Cs2PtC2 (P-3m1), +1.5% axial strain in the [0001] direction
functional: GGA-PBEsol
elastic strain energy: 5.368 meV atom⁻¹
uniaxial stress (tension positive): 4.009 GPa

luzonite-type In0.25Ga0.75As, biaxial ε_∥ = +2.4%, (001) plane
functional: DFT-LDA
remark: doubtful: it includes the strain energy of another functional's geometry
elastic strain energy: 11.31 meV atom⁻¹

KLiTe (P4/nmm), biaxially strained by +2% in the (001) plane, cell otherwise fixed
functional: GGA-PBE
elastic strain energy: 2.720 meV atom⁻¹
average in-plane stress (tensile positive): 0.864 GPa

Mg5ZnO6 (C2/m), -2.4% uniaxial strain along [100]
functional: rigid-ion Morse (force field)
elastic strain energy: 4.612 meV atom⁻¹
uniaxial stress (tension positive): -6.761 GPa

Pb2ZrTiO6 (Pmm2), biaxial ε_∥ = -0.5%, (100) plane
functional: MACE-MPA-0 (machine-learned potential)
remark: doubtful: it relaxed to a cell whose proportions differ from the given one's by over 8%
elastic strain energy: 0.264 meV atom⁻¹
average in-plane stress (tensile positive): -0.582 GPa

ReMoO6 (P4/mmm), -2% axial strain in the [100] direction
functional: MACE-MPA-0 (machine-learned potential)
elastic strain energy: 9.723 meV atom⁻¹
uniaxial stress (tension positive): -11.55 GPa

β-quartz SiO2, applied [1-100]–[11-20] shear of +0.75%
functional: PET-OMAD-S (machine-learned potential)
elastic strain energy: 0.123 meV atom⁻¹
shear stress τ: 0.389 GPa

2H-SiC, biaxial ε_∥ = -1.5%, (10-10) plane
functional: CHGNet 0.3.0 (machine-learned potential)
elastic strain energy: 4.044 meV atom⁻¹
average in-plane stress (tensile positive): -4.623 GPa